First-principles data

a single Rh adatom on Ir(110) by GGA-PBEsol → distance to the nearest Ir atom (at its lowest site) 2.53 Å, height above the clean surface's outermost atom (at its lowest site) 1.29 Å, Bader charge (at its lowest site) 0.01 e, magnitude of its Hirshfeld spin moment (at its lowest site) 0.00 μB